Simulation summary

[MS0] orthorhombic selenious anhydride in Pmc21, No. 26, Al_Se (site 2 of 2), 1 in every 8 substituted: net spin magnetisation per cell = 0.999 μB, max. atomic spin moment ms = 0.680 μB
[r²SCAN] monoclinic LaO4Te4Y3 in C2, No. 5: mean La–neighbor distance (4 nearest neighbors) = 2.470 Å, mean Y–neighbor distance (4 nearest neighbors) = 2.356 Å
[r²SCAN] tetragonal CaO4Ru in I41/amd, No. 141, Os_Ru, 1 in every 8 substituted: net spin magnetisation per cell = 0.000 μB, max. atomic spin moment ms = 0.892 μB
[SCAN+rVV10] tetragonal O6TaTiV in P42nm, No. 102, neutral Ti_V, calculated in a cell of 36 atoms: net spin magnetisation per cell = 7 μB, max. atomic spin moment ms = 2.017 μB
[GGA-PBEsol] NaGaSe2 in I-42d: θD^el = 168.2 K
[r²SCAN] Mo5RuAgAl in Pmm2: lattice parameter a = 4.932 Å, lattice parameter b = 4.975 Å, c lattice constant = 4.978 Å
[SevenNet-l3i5 (machine-learned potential)] monoclinic C6NbSc3Ta2 in C2/m, No. 12: polycrystalline shear modulus in the Voigt-Reuss-Hill approximation = 154.5 GPa, Young's modulus (Voigt–Reuss–Hill average) = 373.6 GPa, νH = 0.209, longitudinal sound velocity vl (polycrystalline) = 7.382 km s⁻¹, S-wave velocity of the polycrystalline material = 4.478 km s⁻¹, θD^el = 645.6 K
[HSE] hexagonal AuGeHf4N2 in P-6m2, No. 187, (11-20) face, film thickness 4.8 Å: electronic DOS in a window of about ±0.2 eV centered on the Fermi energy = 0.461 states/eV per atom
[HSE] YbBr2 in Pnnm, (010) surface, 16.9 Å film (remark: doubtful: two programs disagree under PBEsol; 4f levels left out): calculated Eg = 5.6 eV
[r²SCAN] tetragonal Ag4Ge8Hf3Nb in I4mm, No. 107: volume = 17 Å³/atom
[OFR2] γ-MoC in P-6m2: electronic DOS in a window of about ±0.4 eV centered on the Fermi energy = 0.224 states/eV per atom
[HSE] tetragonal ordered In0.6Ga0.4Te in I4/mmm, No. 139: calculated Eg = 0.0 eV
[HSE03] monoclinic InSbSe in Cm, No. 8, 2D form, number of layers: 1 (remark: doubtful): VBM depth below vacuum = 5.5 eV
[DD-r2SCANH] monoclinic AsFO in P21/c, No. 14, P_O, 12.5% P substitution: calculated E_LUMO − E_HOMO = 3.999 eV, net spin magnetisation per cell = 1 μB, max. atomic spin moment ms = 0.395 μB
[MS0] triclinic Br13Cs6Li9S2 in P1, No. 1, long dopant–dopant distance: calculated widest gap in the density of states around EF = 3.099 eV, calculated E_LUMO − E_HOMO = 1.665 eV
[GGA-PBEsol] Cs4Mg2Cd2SbAs3 in Fmm2: average electron effective mass = 0.16 m0